Calculated properties

HSE06 ΔSCF on r²SCAN geometries run on low-density amorphous structure of InGaZnO4 at 5.24 grams per cubic centimetre, Zn atom (neighbours O at 1.86 and 1.97 Å; H at 1.57 Å; nearest metal Ga at 2.99 Å; 1.57 Å from the defect) at an O vacancy holding one H (charge -1; as H on metal; the missing O was bonded to 1 In and 2 Zn; nearest metals In at 1.7 Å, Zn at 1.8 Å, Zn at 1.9 Å, Zn at 2.5 Å and Zn at 3.2 Å) (remark: not checked against measurements; a learned potential made the glass; metals trap two of the electrons, and in HSE06 such forms are almost never as stable as charge +1; without the cell's charged background, about 0.2 eV higher per unit of positive charge) finished: Zn 2p binding energy relative to the average for zinc in the defect-free film = 0.55 eV
transition-state theory on optB88-vdW//r²SCAN+rVV10 run on clean TiN (100) facet, tricarbonyl(trimethylenemethane)ruthenium adsorbed on a full inhibitor layer of butanethiol (bound by BuSH → C4H9S* + ½ H2; 5.6 per nm²), less one molecule per cell,, 1.78 nm² cell, gas at 10 Pa (remark: not checked against measurements; the reference layer relaxed to a lower form; with estimated vibrations) finished: log10 of the equilibrium site occupancy (fraction of sites) by the intact molecule at 250 °C, neglecting reactions = -8.7